{"formula": "α-alumina", "sg": "R3̄c", "case": "Se substituting for O (Se_O), charge state +4, off-site Se (interstitial–vacancy-like), free-carrier scattering neglected, directionally averaged", "xc": "PBEsol (partly with r2SCAN force constants) + T-matrix and Boltzmann transport", "remark": "the same calculation in r2SCAN missed its lab check on dopants that give free carriers; the defect's scattering is probably a little low", "300 K lattice thermal conductivity at a defect density of 1E17 cm-3 [W/(m·K)]": 36.4, "300 K lattice thermal conductivity at a defect density of 1E18 cm-3 [W/(m·K)]": 36.1, "lattice thermal conductivity κ_l (300 K, 1e19 defects/cm³) [W/(m·K)]": 33.1, "phonon thermal conductivity at room temperature and a defect density of 1 × 10²⁰ cm⁻³ [W/(m·K)]": 21.4, "κ_ph (T = 300 K, n_def = 1 × 10²¹ cm⁻³) [W/(m·K)]": 9.59}
{"formula": "MgO (magnesium oxide)", "case": "Na at an interstitial site (Naᵢ), charge state +1, free-carrier scattering neglected", "xc": "r2SCAN + T-matrix and Boltzmann transport", "remark": "this method missed its lab check on dopants that give free carriers; the defect's scattering is probably a little low; may not be converged in the phonon mesh", "300 K lattice thermal conductivity at a defect density of 1E17 cm-3 [W/(m·K)]": 53.7, "300 K lattice thermal conductivity at a defect density of 1E18 cm-3 [W/(m·K)]": 53.1, "lattice thermal conductivity κ_l (300 K, 1e19 defects/cm³) [W/(m·K)]": 49.2, "phonon thermal conductivity at room temperature and a defect density of 1 × 10²⁰ cm⁻³ [W/(m·K)]": 34.6, "κ_ph (T = 300 K, n_def = 1 × 10²¹ cm⁻³) [W/(m·K)]": 15.4}
{"formula": "AlN (aluminum nitride)", "case": "Ti substituting for Al (Ti_Al), charge state -1, 2 unpaired electrons, free-carrier scattering neglected, defect concentration 1 × 10²⁰ cm⁻³, directionally averaged", "xc": "r2SCAN + T-matrix and Boltzmann transport", "remark": "this method missed its lab check on dopants that give free carriers; the defect's scattering is probably a little low; leaves out scattering by the defect's spin or reorientation", "phonon thermal conductivity at room temperature with defect-induced force-constant changes but no mass difference [W/(m·K)]": 184}
{"formula": "ZnInGaO₄ (indium gallium zinc oxide)", "sg": "R3m", "case": "Pt substituting for Ga (Pt_Ga), ordered model, q = 0, 1 unpaired electron(s), 1×10²⁰ cm⁻³ defects, direction-averaged", "xc": "HSE06 (partly with r2SCAN force constants) + T-matrix and Boltzmann transport", "remark": "the same calculation in r2SCAN missed its lab check; leaves out scattering by the defect's spin or reorientation; the real, disordered material conducts heat much less well", "300 K lattice thermal conductivity with phonon MFPs boundary-limited to 20 nm [W/(m·K)]": 4.74, "300 K lattice thermal conductivity with phonon MFPs boundary-limited to 100 nm [W/(m·K)]": 7.37, "300 K lattice thermal conductivity with phonon MFPs boundary-limited to 1000 nm [W/(m·K)]": 11.4}
{"formula": "3C-silicon carbide", "sg": "F4̄3m", "case": "Cr substituting for C (Cr_C), q = +2, spin moment 2 μB, Cr relaxed off-site into an interstitial-vacancy-like configuration, defect density 1e20 cm⁻³, without phonon-carrier scattering", "xc": "r2SCAN + T-matrix and Boltzmann transport", "remark": "this method missed its lab check on dopants that give free carriers; leaves out scattering by the defect's spin or reorientation; may not be converged in the phonon mesh; rough, as a distortion around the defect is nearly unstable; the force constants are rough", "phonon thermal conductivity at room temperature with the defect's mass mismatch but unchanged force constants [W/(m·K)]": 288}
{"formula": "ZnO (zinc oxide)", "case": "Co substituting for Zn (Co_Zn), 1×10^20 uncharged defects per cm³, each with 3 unpaired electrons, mean over directions", "xc": "HSE06 (partly with r2SCAN force constants) + T-matrix and Boltzmann transport", "remark": "the same calculation in r2SCAN missed its lab check; leaves out scattering by the defect's spin or reorientation; the change in the bonds probably reaches beyond the atoms calculated", "300 K lattice thermal conductivity with phonon MFPs boundary-limited to 20 nm [W/(m·K)]": 10.9, "300 K lattice thermal conductivity with phonon MFPs boundary-limited to 100 nm [W/(m·K)]": 22.4, "300 K lattice thermal conductivity with phonon MFPs boundary-limited to 1000 nm [W/(m·K)]": 39.2}
{"formula": "zinc-blende ZnSe", "sg": "F-43m", "case": "vacancy on Se's site, charge +2, no free-carrier scattering", "xc": "r2SCAN + T-matrix and Boltzmann transport", "remark": "this method missed its lab check on dopants that give free carriers; the defect's scattering is probably a little low; a lower structure may have been missed; this charge state may not be the stable one", "300 K lattice thermal conductivity at a defect density of 1E17 cm-3 [W/(m·K)]": 18.2, "300 K lattice thermal conductivity at a defect density of 1E18 cm-3 [W/(m·K)]": 17.9, "lattice thermal conductivity κ_l (300 K, 1e19 defects/cm³) [W/(m·K)]": 16.0, "phonon thermal conductivity at room temperature and a defect density of 1 × 10²⁰ cm⁻³ [W/(m·K)]": 9.37, "κ_ph (T = 300 K, n_def = 1 × 10²¹ cm⁻³) [W/(m·K)]": 3.64}
{"formula": "monoclinic ZrO2", "sg": "P21/c", "case": "interstitial Ni, charge +2, no free-carrier scattering, 1e20 defects/cm³, averaged over directions", "xc": "HSE06 (partly with r2SCAN force constants) + T-matrix and Boltzmann transport", "remark": "the same calculation in r2SCAN missed its lab check on dopants that give free carriers; the defect's scattering is probably a little low; the host's anharmonic force constants fit less well than usual", "300 K lattice thermal conductivity with phonon MFPs boundary-limited to 20 nm [W/(m·K)]": 4.62, "300 K lattice thermal conductivity with phonon MFPs boundary-limited to 100 nm [W/(m·K)]": 6.64, "300 K lattice thermal conductivity with phonon MFPs boundary-limited to 1000 nm [W/(m·K)]": 8.66}
{"formula": "InN (indium nitride)", "case": "vanadium substituting for In, defects of charge +2 at 1×10²⁰ cm⁻³, no scattering by free electrons or holes, mean over crystal directions", "xc": "HSE06 (partly with r2SCAN force constants) + T-matrix and Boltzmann transport", "remark": "the same calculation in r2SCAN missed its lab check on dopants that give free carriers; the defect's scattering is probably a little low; the change in the bonds probably reaches beyond the atoms calculated; from a small supercell, whose images affect the defect strongly", "300 K lattice thermal conductivity with phonon MFPs boundary-limited to 20 nm [W/(m·K)]": 9.45, "300 K lattice thermal conductivity with phonon MFPs boundary-limited to 100 nm [W/(m·K)]": 19.6, "300 K lattice thermal conductivity with phonon MFPs boundary-limited to 1000 nm [W/(m·K)]": 37.8}
{"formula": "GaN (gallium nitride)", "case": "Pd substituting for Ga (Pd_Ga), 1×10^20 uncharged defects per cm³, each with 3 unpaired electrons, mean over directions", "xc": "PBEsol (partly with r2SCAN force constants) + T-matrix and Boltzmann transport", "remark": "the same calculation in r2SCAN missed its lab check; leaves out scattering by the defect's spin or reorientation", "300 K lattice thermal conductivity with phonon MFPs boundary-limited to 20 nm [W/(m·K)]": 16.3, "300 K lattice thermal conductivity with phonon MFPs boundary-limited to 100 nm [W/(m·K)]": 35.3, "300 K lattice thermal conductivity with phonon MFPs boundary-limited to 1000 nm [W/(m·K)]": 65.4}
{"formula": "Si (silicon)", "case": "substitutional Ba dopant (Ba_Si), 1×10²⁰ defects per cm³ in the +1 charge state, 1 unpaired spin each, Ba displaced from the lattice site, without phonon-carrier scattering", "xc": "r2SCAN + T-matrix and Boltzmann transport", "remark": "this method missed its lab check on dopants that give free carriers; leaves out scattering by the defect's spin or reorientation; rough, as an atom is too loosely held to be harmonic", "300 K lattice thermal conductivity with phonon MFPs boundary-limited to 20 nm [W/(m·K)]": 11.2, "300 K lattice thermal conductivity with phonon MFPs boundary-limited to 100 nm [W/(m·K)]": 18.3, "300 K lattice thermal conductivity with phonon MFPs boundary-limited to 1000 nm [W/(m·K)]": 24.0}
{"formula": "baddeleyite-type hafnium oxide", "case": "Cu at an interstitial site (Cuᵢ), q = +1, without scattering by free carriers, defect density 1e20 cm^-3, a < b < c setting", "xc": "PBEsol (partly with r2SCAN force constants) + T-matrix and Boltzmann transport", "remark": "the same calculation in r2SCAN missed its lab check on dopants that give free carriers; the defect's scattering is probably a little low; the host's anharmonic force constants fit less well than usual", "lattice thermal conductivity κ_lat in the [100] direction at room temperature [W/(m·K)]": 11.3, "κ_L along b at room temperature [W/(m·K)]": 13.0, "κ_lat normal to the ab plane at room temperature [W/(m·K)]": 9.83}
{"formula": "c-boron phosphide", "case": "As at an interstitial site (Asᵢ), charge state +1, free-carrier scattering neglected", "xc": "r2SCAN + T-matrix and Boltzmann transport", "remark": "this method missed its lab check on dopants that give free carriers; rough, as it's largely extrapolated to long waves", "κ_ph (T = 300 K, n_def = 1 × 10²¹ cm⁻³) [W/(m·K)]": 32.7}
{"formula": "AlSb", "sg": "F-43m", "case": "Si on Al's site, charge -1, Si relaxed off the site, like an interstitial beside a vacancy, no free-carrier scattering, 1e20 defects/cm³", "xc": "PBEsol (partly with r2SCAN force constants) + T-matrix and Boltzmann transport", "remark": "the same calculation in r2SCAN missed its lab check on dopants that give free carriers; the defect's scattering is probably a little low; from a small supercell, whose images affect the defect strongly", "300 K lattice thermal conductivity with phonon MFPs boundary-limited to 20 nm [W/(m·K)]": 3.12, "300 K lattice thermal conductivity with phonon MFPs boundary-limited to 100 nm [W/(m·K)]": 5.09, "300 K lattice thermal conductivity with phonon MFPs boundary-limited to 1000 nm [W/(m·K)]": 8.02}
{"formula": "zinc-blende InAs", "sg": "F-43m", "case": "Cr on In's site, charge +1, 2 unpaired electrons, no free-carrier scattering, 1e20 defects/cm³", "xc": "PBEsol (partly with r2SCAN force constants) + T-matrix and Boltzmann transport", "remark": "the same calculation in r2SCAN missed its lab check on dopants that give free carriers; leaves out scattering by the defect's spin or reorientation; the host's gap nearly or wholly closes in this functional; sensitive to a small gap between the defect's levels", "phonon thermal conductivity at room temperature with the defect's mass mismatch but unchanged force constants [W/(m·K)]": 17.9}
{"formula": "corundum-type gallium oxide", "case": "W substituting for Ga (W_Ga), +3 charge state, excluding phonon scattering by free carriers, isotropic average", "xc": "PBEsol (partly with r2SCAN force constants) + T-matrix and Boltzmann transport", "remark": "the same calculation in r2SCAN missed its lab check on dopants that give free carriers; the defect's scattering is probably a little low", "300 K lattice thermal conductivity at a defect density of 1E17 cm-3 [W/(m·K)]": 15.2, "300 K lattice thermal conductivity at a defect density of 1E18 cm-3 [W/(m·K)]": 15.2, "lattice thermal conductivity κ_l (300 K, 1e19 defects/cm³) [W/(m·K)]": 14.6, "phonon thermal conductivity at room temperature and a defect density of 1 × 10²⁰ cm⁻³ [W/(m·K)]": 11.5, "κ_ph (T = 300 K, n_def = 1 × 10²¹ cm⁻³) [W/(m·K)]": 5.99}